Compound  System  Method  Remark  Result
(111) surface of germanium with every outermost atom terminated by a single hydrogen atom  etch step (*Ge)SiBr3 + HF(g) → *GeH + SiBr3F(g) (HF breaking the last Si-Ge back bond), 1.25 nm² supercell  r2SCAN+rVV10  its k-points omit Γ, so the gap may be too wide  E_LUMO − E_vac of the slab (after the step, any gaseous product desorbed) -3.20 eV
Si(100)-(2×1), with one H on each dimer atom  reaction Si-H* + Ga(NMe2)3 → Si-Ga(NMe2)2* + HNMe2 (ligand exchange on a hydrogen-ended surface), 1.18 nm² cell  HSE06-D3(BJ)//r2SCAN+rVV10  its k-points omit Γ, so the gap may be too wide  vacuum-referenced LUMO level of the slab after the step and desorption of any gaseous product -3.16 eV
bare α-quartz SiO2(0001), closed by siloxane bridges  etch step (*O)SiF3 + HF(g) → *OH + SiF4(g) (HF breaking the last Si-O back bond; once the site has reacted with 3 HF), 1.44 nm² cell  r2SCAN+rVV10  one edge is a state of the slab's back  E_LUMO − E_vac of the slab (after the step, any gaseous product desorbed) -2.16 eV
Si0.5Ge0.5(100)-(2×1), with one H on each dimer atom  etch step (*Ge)(*Si)SiF2 + HF(g) + H2O(g) → (*Ge)SiF3 + *SiH + H2O(g) (HF breaking the Si-Si back bond, with H2O as the proton's relay; once the site has reacted with 1 HF), at the Si that starts bonded to F at 1.60, F at 1.61, Si at 2.35 and Ge at 2.39 Å, whose 2.35 Å bond breaks, 1.22 nm² cell  HSE06-D3(BJ)//r2SCAN+rVV10  its k-points omit Γ, so the gap may be too wide; one random arrangement of the alloy  E_LUMO − E_vac of the slab (after the step, any gaseous product desorbed) -3.36 eV
β-Si3N4(0001) (NH2: 6.0/nm², NH: 6.0/nm²)  reaction N-H* + P(NMe2)3 → N-P(NMe2)2* + HNMe2 (first ligand exchange), 1.50 nm² surface cell  HSE06-D3(BJ)//r2SCAN+rVV10  -  vacuum-referenced LUMO level of the slab after the step and desorption of any gaseous product -0.81 eV
hydroxylated α-Al2O3(0001) with 15.3 bridging OH per nm²  reaction O-H* + Y(MeCp)3 → O-Y(MeCp)2* + MeCpH (first ligand exchange), 1.37 nm² surface cell  HSE06-D3(BJ)//r2SCAN+rVV10  -  vacuum-referenced LUMO level of the slab after the step and desorption of any gaseous product -1.55 eV